Calculations on ScMnGa2 (Cmcm) with r²SCAN yield a site moments (Sc) of -0.19 μB, a site moments (Mn) of 3.51 μB and a site moments (Ga) of -0.05 μB.
Calculations on monoclinic Hg₂IrF₈ (C2/m, No. 12) with r²SCAN yield a site moments (Ir) of 0.50 μB.
With r²SCAN, we obtain for orthorhombic Rb₂CuClF₃ (Aea2, No. 41) a site moments (Cu) of 0.72 μB and a site moments (Cl) of 0.06 μB.
With r2SCAN+U+rVV10, we obtain for triclinic NaVI₄ (P-1, No. 2) a site moments (V) of 2.07 μB.
With r²SCAN, we obtain for tetragonal BaMgIrGa₂ (P4/mmm, No. 123) a site moments (Ba) of 0.08 μB and a site moments (Ir) of 0.11 μB.
With r²SCAN, we obtain for CeBiPuO2 (I4mm) a site moments (Ce) of 0.77 μB, a site moments (Bi) of -0.05 μB, a site moments (Pu) of 4.28 μB and a site moments (O) of -0.04 μB.
With r²SCAN, we obtain for monoclinic Ba₈SrAu₄ (C2/m, No. 12) a site moments (Sr) of 0.11 μB.
Calculations on cubic CaNi₇O₁₂ (Im-3, No. 204) with r2SCAN+U yield a site moments (O) of -0.13 μB.